First-principles data

* Pb4Mg4S7Se (Cm): PBEsol enthalpy of formation -0.86 eV per atom
* NbTiCrN3 (P3m1): PBEsol enthalpy of formation -1.24 eV per atom
* TiVO4 (Pmn21): PBEsol enthalpy of formation -2.72 eV per atom
* BiSb3S2Te4 (Cm): revPBE+D3(BJ) (remark: doubtful: it includes the strain energy of another functional's geometry) enthalpy of formation -0.24 eV per atom
* SrEuS2 (P4/mmm): r²SCAN (remark: doubtful: it includes the strain energy of another functional's geometry) enthalpy of formation -2.48 eV per atom
* Al3TiO6 (R3): LDA (remark: doubtful: it includes the strain energy of another functional's geometry) enthalpy of formation -3.26 eV per atom
* RuNiCo2 (P4/mmm): PET-OMat-S (machine-learned potential) enthalpy of formation 0.15 eV per atom
* fluorite-type MgF2 (Fm-3m): PET-MAD-S 1.6 (machine-learned potential) enthalpy of formation -3.70 eV per atom; vs measured: MgF2 (P42/mnm): formation enthalpy = -1124.2 kJ/mol (298 K)
* PbGe3 (R3m): LAK enthalpy of formation 0.18 eV per atom
* InSbTe4 (Cmmm): PBE+D3(BJ) (remark: doubtful: it includes the strain energy of another functional's geometry) enthalpy of formation 0.18 eV per atom
* AlGaPAs (Cm): PET-OMat-S (machine-learned potential) enthalpy of formation -0.46 eV per atom
* FeSr2I6 (Fm-3m): PET-OMat-S (machine-learned potential) enthalpy of formation -1.10 eV per atom
* Ni3Pt3Si2 (Pmmm): PBE enthalpy of formation -0.43 eV per atom
* Cu3SbTe4 (Pm-3m): rSCAN (remark: doubtful: it includes the strain energy of another functional's geometry) enthalpy of formation 0.26 eV per atom
* InBN2 (P-6m2): rev-vdW-DF2 enthalpy of formation 0.97 eV per atom
* ordered InSe0.5S0.5 (P2_1/m): PBE+D3(BJ) enthalpy of formation -0.53 eV per atom
* Sc2GaAlO6 (R3): LDA enthalpy of formation -3.30 eV per atom
* m-ZrO2: r2SCAN+rVV10 enthalpy of formation -3.81 eV per atom; vs measured: formation enthalpy = -258.5 kcal/mol, or -3.737 eV/atom (monoclinic, 298 K)
* ZrRh (Pm-3m): PBE enthalpy of formation -0.77 eV per atom
* CuMnF4 (Cmmm): r²SCAN (remark: doubtful: it includes the strain energy of another functional's geometry) enthalpy of formation -2.35 eV per atom
* HgCd2MgTe4 (Amm2): PET-MAD-S 1.6 (machine-learned potential) enthalpy of formation -0.62 eV per atom
* HfGeTe4 (Cmc2_1): r²SCAN enthalpy of formation -0.53 eV per atom
* TlNi3O4 (I4/m): PBE+U enthalpy of formation -0.80 eV per atom
* Ge2Sb2Te5 (Cm): PBE enthalpy of formation -0.07 eV per atom; vs measured: Ge2Sb2Te5 (layered tetradymite-like, P-3m1): formation enthalpy = -96.16 kJ/mol (298 K, silver-saturated, extrapolated from 455-505 K, EMF of galvanic cells)